{"formula": "an N dangling bond (backed by three Ga) with Se in place of the N near the interface of Al2O3 on GaN(0001)", "case": "1.2 Å into the GaN from interface 2, the N face, (000-1), of GaN against Al2O3", "xc": "r²SCAN", "remark": "one site in one model; not checked against measurements", "passivation reaction energy (negative if exothermic) exchanging atoms with trigonal Se and N2 molecules (Fermi level at mid-gap of GaN) [eV]": -1.00}
{"formula": "Se substituted for the threefold N of a dangling bond backed by two Si and one Ga, near the interface of Si3N4 with the polar faces of GaN", "case": "1.4 Å into the amorphous Si3N4 from interface 1, the Ga face, (0001), of GaN against Si3N4", "xc": "HISS", "remark": "one site in one model; not checked against measurements", "passivation reaction energy (negative if exothermic) exchanging atoms with trigonal Se and N2 molecules (Fermi level at mid-gap of GaN) [eV]": -0.52}